First-principles data

Compound, Case, Theory, Remark, Result
CHCHCCHCHC adsorbed on Pt(111), -, rev-vdW-DF2, this method missed its lab check, formation energy relative to CH4(g) and H2(g) 6.16 eV
interstitial O in the near-interface region of the Al2O3/Al0.25Ga0.75N(0001) system, "3.8 Å into the amorphous Al2O3 from interface 1, the Ga face, (0001), of Al0.25Ga0.75N against Al2O3, bonded to 2 Al + 1 O at charge 0, bonded to 3 Al at charge -2, Fermi level at the VBM of Al0.25Ga0.75N, against O2 molecules", r2SCAN, one site in one model; not checked against measurements, formation energy for a defect charge of 0 0.41 eV; formation energy for a defect charge of -1 1.32 eV; formation energy for a defect charge of -2 2.23 eV
cyclo[C(CH)CCHCHCH] adsorbed on Al-terminated Ni2Al3(10-11), -, optB88-vdW//rev-vdW-DF2, the same calculation in rev-vdW-DF2 missed its lab check, formation energy relative to CH4(g) and H2(g) 6.03 eV
CH2 adsorbed on Mo(110) precovered with 2.9 (CH3)3CN per nm², 1.75 nm² cell, rev-vdW-DF2, this method missed its lab check on clean surfaces, formation energy relative to CH4(g) and H2(g) 0.37 eV